Within r2SCAN+D3(BJ), an ultrathin sheet of ScTaO4 (space group P2/m, no. 10) (layer count 1) is found to have a mean nearest-neighbor separation of 2.004 angstrom, a thickness t measured between outermost atomic centres of 2.008 angstrom, a cell length a of 3.134 angstrom and a unit-cell parameter b of 5.499 angstrom. The (001) surface of TlFeBr4 (space group Pnna) (10.1 Å film) was studied in HSE (remark: not the ground state), where its mean nearest-neighbor separation equals 2.511 angstrom, its slab thickness d between the centres of the outermost atoms equals 9.389 angstrom and its shortest interatomic distance equals 2.337 angstrom. Within r²SCAN, a (100)-oriented surface of ordered InAs0.2Sb0.8 (space group I-4, no. 82) (slab thickness = 20.3 Å) is found to have a mean nearest-neighbor separation of 2.771 angstrom, a slab thickness d between the centres of the outermost atoms of 19.25 angstrom and a shortest interatomic distance of 2.653 angstrom. Within GGA-PBEsol, a (101) surface slab of Sc3PdGa2 (slab thickness ca. 9 Å, Miller indices {310} in the underlying cubic lattice, Pb substitution at the outermost Ga positions) is found to have a mean nearest-neighbor separation of 2.778 angstrom, a thickness t measured between outermost atomic centres of 8.865 angstrom and a shortest interatomic distance between a substituted site and the remainder of the film of 2.993 angstrom. Within r²SCAN, a (11-20)-oriented surface of Ta3VN4 (space group P-6m2, no. 187) (slab thickness = 5.8 Å) is found to have a mean nearest-neighbor separation of 2.062 angstrom, a slab thickness d between the centres of the outermost atoms of 4.258 angstrom and a shortest interatomic distance of 1.956 angstrom. A (110)-oriented surface of YbCeSe3 (space group Cmcm, no. 63) (slab thickness = 3.8 Å) was studied in GGA-PBEsol, where its mean nearest-neighbor separation equals 2.756 angstrom, its slab thickness d between the centres of the outermost atoms equals 2.664 angstrom and its shortest interatomic distance equals 2.736 angstrom. Within r²SCAN, a (100)-oriented surface of Nb3WMo6 (space group P21/m, no. 11) (slab thickness = 15.0 Å) is found to have a mean nearest-neighbor separation of 2.669 angstrom, a slab thickness d between the centres of the outermost atoms of 14.00 angstrom and a shortest interatomic distance of 2.430 angstrom. Within GGA-PBEsol, a (010) surface slab of Hf2NiGeSi (~8 Å thick, indexed on the ordered crystal's axes, outermost Ge replaced by Pd) is found to have a mean nearest-neighbor separation of 2.474 angstrom, a thickness t measured between outermost atomic centres of 6.119 angstrom and a shortest interatomic distance between a substituted site and the remainder of the film of 2.589 angstrom. A (001) surface slab of Ca4LaSe5 (slab thickness ca. 15 Å, Miller indices {100} in the underlying cubic lattice, Zn substitution at the outermost Ca positions) was studied in GGA-PBEsol, where its mean nearest-neighbor separation equals 2.791 angstrom, its thickness t measured between outermost atomic centres equals 11.93 angstrom and its shortest interatomic distance between a substituted site and the remainder of the film equals 2.729 angstrom. A (010)-oriented surface of Zr2ZnSi (space group Amm2, no. 38) (slab thickness = 5.7 Å) was studied in r²SCAN, where its mean nearest-neighbor separation equals 2.592 angstrom, its slab thickness d between the centres of the outermost atoms equals 3.822 angstrom and its shortest interatomic distance equals 2.438 angstrom. Within GGA-PBEsol, a (10-10) surface slab of Sc2InN (~14 Å thick, indexed on the ordered crystal's axes, outermost In replaced by Tl) is found to have a mean nearest-neighbor separation of 2.405 angstrom, a thickness t measured between outermost atomic centres of 13.28 angstrom and a shortest interatomic distance between a substituted site and the remainder of the film of 3.238 angstrom. Within HSE, a (110)-oriented surface of ordered Hf0.5Zr0.5O2 (space group I41/amd, no. 141) (slab thickness = 3.6 Å) is found to have a mean nearest-neighbor separation of 1.973 angstrom, a slab thickness d between the centres of the outermost atoms of 1.930 angstrom and a shortest interatomic distance of 1.971 angstrom.